Computed values

According to BEEF-vdW, HfVSi2O7 [C2, #5] (pressurized to 1.5 GPa) has a highest spin moment of any atom of 2.640 μB.